Computed values

compound & symmetry & method & interband imaginary permittivity ε″ at 3 eV & interband imaginary permittivity ε″ at 5 eV \\
\hline
ScZrSe2 & Imm2 & DFT (r2SCAN) & 8.3 & 9.4 \\